Simulation summary

| formula | space group | case | expt. | method | remark | result |
|---|---|---|---|---|---|---|
| MnFe3CoNi11 | P4/mmm | - | - | DFT-r2SCAN | - | density of states within about 0.4 eV of the Fermi level 0.569 states/eV per atom; spin polarisation near the Fermi level -46.62 %; largest spin moment on one atom 3.367 μB |
| La6GaAs | P4/mmm | Ge substituting for As, 1 in 4 | - | optB88-vdW | doubtful: it includes the strain energy of another functional's geometry | substitution energy 0.8 eV |
| trigonal vanadium diselenide (VSe2) | No. 164 | freestanding sheet, layer count 1 | - | PET-OMat-S (machine-learned potential) | not the ground state; doubtful: it includes the strain energy of another functional's geometry | formation energy -0.7 eV per atom |
| monoclinic HfTaTe4 | No. 10 | - | - | PET-OMat-S (machine-learned potential) | doubtful: it includes the strain energy of another functional's geometry | formation energy -0.6 eV per atom |
| tetragonal HfZrSi2O8 | No. 119 | - | - | DFT-PBE | - | lattice constant a 6.660 Å; lattice constant c 6.018 Å |
| cuprite-type silver oxide | - | F incorporated on the O sublattice, x_F = 12.5% | - | DFT-r2SCAN | - | calculated gap between filled and empty levels 0.000 eV |
| tetragonal In2Fe2CSe | No. 99 | Sb incorporated on the Se sublattice, 1 in every 4 substituted | - | DFT-PBEsol | - | density of states within about 0.4 eV of the Fermi level 0.637 states/eV per atom |
| orthorhombic In2GaSb2Bi | No. 44 | (0 1 0)-oriented surface, 9.2 Å thick | - | PET-MAD-S 1.6 (machine-learned potential) | - | surface energy 0.4 J/m² |
| tetragonal RhCuAl4 | No. 97 | Sn incorporated on the Al sublattice, 1 in every 16 substituted | - | DFT-PBE | - | density of states within about 0.4 eV of the Fermi level 0.424 states/eV per atom |
| hexagonal MoWSe4 | No. 187 | S incorporated on the Se sublattice (next to 3 Mo), 1 in every 16 substituted | - | r2SCAN+rVV10 | doubtful: it includes the strain energy of another functional's geometry | substitution energy -0.4 eV |
| Zr3GeO8 | I-42m | neutral Zr vacancy (4-fold site), 24-atom cell | - | mBJ | - | net spin moment of the cell 4 μB; largest spin moment on one atom 0.765 μB |
| benitoite-type BaTiSi3O9 | - | - | - | DFT-HSE06 | - | calculated widest gap near the Fermi level 4.872 eV; calculated gap between filled and empty levels 4.872 eV |
| trigonal MgCdHgZnS4 | No. 143 | - | - | DFT-PBEsol | - | density 4.803 g/cm³; mean distance to the nearest neighbour 2.424 Å; lattice constant a 6.943 Å; lattice constant c 13.19 Å; mean distance from Cd to its 4 nearest neighbours 2.502 Å; mean distance from Hg to its 4 nearest neighbours 2.526 Å |
| monoclinic Co2Ir7Ag2Cu | No. 6 | - | - | DFT-PBEsol | - | net magnetic moment 0.3 μB per atom |
| tetragonal silica (SiO2) | No. 82 | (1 1 0)-oriented surface, 12.5 Å thick | SiO2 (amorphous): mean surface energy = 0.259 J/m² (296 K, surface enthalpy, dried precipitated silica gel, heat of solution calorimetry) | SevenNet-l3i5 (machine-learned potential) | - | surface energy 1.6 J/m² |
| Hg2ZnSeTe2 | Imm2 | - | - | DFT-PBEsol | - | bulk modulus 48 GPa |
| PtNiGeSi | P4mm | (110) surface, 7.0 Å film | - | MACE-MPA-0 (machine-learned potential) | - | surface energy 0.8 J/m² |
| rutile GeO2 | P42/mnm | (100) surface, 8.9 Å film | - | RPBE | doubtful: it includes the strain energy of another functional's geometry | surface energy 0.5 J/m² |
| rhombohedral Na2TaNbO6 | No. 146 | - | - | WC | - | calculated band gap 2.5 eV |
| cubic AlGa3 | No. 221 | - | - | rVV10 | - | density of states within about 0.4 eV of the Fermi level 0.396 states/eV per atom |
| rhombohedral W2S3Se | No. 160 | neutral W vacancy defect (next to 6 S), 24-atom cell, μi = μi(pure element) | - | PBE+D3(BJ) | - | formation energy 6.4 eV |
| rhombohedral antimony arsenide (SbAs) | No. 160 | neutral interstitial C atom, 32-atom cell, As-rich growth conditions | - | LAK | doubtful: it includes the strain energy of another functional's geometry | formation energy 3.6 eV |
| tetragonal YGe2NbO8 | No. 82 | - | - | DFT-PBEsol | - | lattice constant a 4.863 Å; lattice constant c 10.68 Å |
| orthorhombic Hf4CN | No. 65 | (0 1 0)-oriented surface, 7.6 Å thick | - | r2SCAN+rVV10 | - | work function 3.6 eV |